Mg₂PtGaO₆ (R3, no. 146) | HSE | density of states N(E) averaged over approximately EF ± 0.4 eV 0.298 states/eV per atom | Hill-averaged shear modulus GH 80.78 GPa | modulus of elasticity (Hill average) 213.2 GPa | elastic stiffness constant C11 313.2 GPa | elastic stiffness constant C12 161.6 GPa | elastic stiffness constant C13 134.2 GPa
ordered Ga₀.₇₅Al₀.₂₅N (Amm2, no. 38), uniaxially strained by +1.5% along [001] | PET-OMat-S (machine-learned potential) | atomic volume 11.5 Å3/atom
CaYCdAg (F-43m) | OFR2 | density of states N(E) averaged over approximately EF ± 0.2 eV 0.717 states/eV per atom | ⟨vF⟩ 4.967 10⁵ m/s
Ga₂Si₄O₁₁ (P1̄, no. 2) | HSE06+D3(BJ) | lowest zone-centre optic mode frequency (negative when imaginary) -144.6 cm⁻¹
AuSI (P1̄, no. 2) | PET-MAD-S 1.6+D3(BJ) (machine-learned potential) | atomic volume 28.7 Å3/atom
ordered In₀.₂Ga₀.₆Al₀.₂As₀.₄Sb₀.₆ (Cm, no. 8), at 1.5 GPa | GGA-PBEsol | atomic volume 26.5 Å3/atom
Ti₂Al₅Ag (Amm2, no. 38) | PET-OMat-S (machine-learned potential) | atomic volume 16.1 Å3/atom
wurtzite-derived Mg₂SbN₃, uniaxially strained by -0.8% along [001] | GGA-PBEsol (remark: without LO-TO splitting) | ω_max(Γ) 733 cm⁻¹
Ni₅AuPd₂ (Cmmm, no. 65) | GGA-PBEsol | magnetic moment 0.47 μB per atom
LiZn₂GaSe₄ (I4̄2m, no. 121) | GGA-PBEsol | me* 0.14 m₀
LaH₂I (P3̄m1, no. 164), sheared by +3.6% between the [112̄0] and [0001] axes | rVV10 (remark: without LO-TO splitting) | ω_max(Γ) 1021 cm⁻¹
KRbMgZn₂Se₄ (Cm, no. 8) | r2SCAN-L | me* 0.24 m₀
AgAlTe₂ (silver aluminum telluride) (R3̄m, no. 166) | MACE-MPA-0 (machine-learned potential) | bulk elastic modulus 49 GPa
NaAg₃TiS₄ (P4̄3m, no. 215) | r²SCAN | heat of formation -0.85 eV per atom
SrZnOTe (P6₃mc, no. 186), -0.75% biaxial strain parallel to (101̄0) | r2SCAN+D3(BJ)-ATM | average high-frequency dielectric constant 5.472 | n∞ (orientational average) 2.339
CaZrSiGeO7 (P1) | DFT-LDA | calculated band gap Eg 4.50 eV